triclinic Fe3Cr12S20 (space group P-1, No. 2) / DFT (r2SCAN) / n(Fe 3d) per atom summed over filled states: 6.4 / barycentre of the filled part of the Fe 3d band referenced to the Fermi energy: -3.37 eV / n(Cr 3d) per atom summed over filled states: 4.7 / barycentre of the filled part of the Cr 3d band referenced to the Fermi energy: -3.00 eV / n(S 3p) per atom summed over filled states: 4.7 / barycentre of the filled part of the S 3p band referenced to the Fermi energy: -4.17 eV
orthorhombic FeTaTe5 (space group Cmcm, No. 63) / r2SCAN+rVV10 / n(Fe 3d) per atom summed over filled states: 6.8 / barycentre of the filled part of the Fe 3d band referenced to the Fermi energy: -2.50 eV / n(Ta 5d) per atom summed over filled states: 4.1 / barycentre of the filled part of the Ta 5d band referenced to the Fermi energy: -2.77 eV / n(Te 5s) per atom summed over filled states: 1.9 / barycentre of the filled part of the Te 5s band referenced to the Fermi energy: -11.39 eV
monoclinic C4HN7O3 (space group P21/c, No. 14) / r2SCAN+rVV10 / n(N 2p) per atom summed over filled states: 2.9 / occupied N 2p band center relative to the valence band maximum: -4.86 eV
tetragonal Zr4ReZn3 (space group P4/mmm, No. 123) / DFT (r2SCAN) / n(Zr 4d) per atom summed over filled states: 3.4 / barycentre of the filled part of the Zr 4d band referenced to the Fermi energy: -1.86 eV / n(Re 5d) per atom summed over filled states: 6.1 / barycentre of the filled part of the Re 5d band referenced to the Fermi energy: -2.05 eV / n(Zn 3d) per atom summed over filled states: 9.9 / barycentre of the filled part of the Zn 3d band referenced to the Fermi energy: -7.19 eV